Simulation summary

With rev-vdW-DF2, we obtain for a 2D slab of orthorhombic ordered GeS0.5Se0.5 in Pmc2_1 (3 layers) (remark: doubtful) an electron affinity (EA) of 3.69 eV.
Calculations on a neutral Ba vacancy in Ba3Ir4In4 in I-42m (33-atom cell, from the pure elements) with r2SCAN yield a formation enthalpy of 2.24 eV.
With r2SCAN+D3(BJ), we obtain for orthorhombic AlIS in Pmn2_1 (remark: doubtful) a ν (Hill average) of 0.216.
With PBEsol, we obtain for the monoclinic ordered AlP0.8Sb0.2(010) surface in Cm (7.9 Å film) an E_surf of 0.84 J/m^2.
Calculations on Ta2Al in I4/mcm with PBEsol yield an average volume per atom of 16.8 Å³/atom.
Calculations on the Pd_Ge defect in tetragonal Ge2Hf3 in P4/mbm (1 in 12) with HSE06 yield a DOS near EF (about ±0.4 eV) of 0.532 states/eV per atom.
With PET-OMAD-S (machine-learned potential), we obtain for the V_Au[0] defect (4-fold site) in rhombohedral AlAu4P10 in R3m (30-atom cell, from the pure elements) a formation enthalpy of 1.11 eV.
With OFR2, we obtain for rhombohedral Al4Ge2RhY in R-3m a DOS near EF (about ±0.4 eV) of 0.260 states/eV per atom.
Calculations on the Zn_Ru defect in hexagonal BRu in P-6m2 (5.56% Zn) with PBEsol yield a DOS near EF (about ±0.4 eV) of 0.315 states/eV per atom.
With HSE06, we obtain for orthorhombic Be5MgNiO8 in Immm a mean nearest-neighbour (NN) distance of beryllium for a coordination number of 6 of 1.864 Å.
With HSEsol+SOC, we obtain for tetragonal C2CuGa3La2Os4 in I4mm a calculated electronic band gap of 0.00 eV.
Calculations on the Mg_Li defect in orthorhombic LiMnO4 in Cmcm (1 in 8) with PBEsol yield a ΔE_sub of -1.95 eV.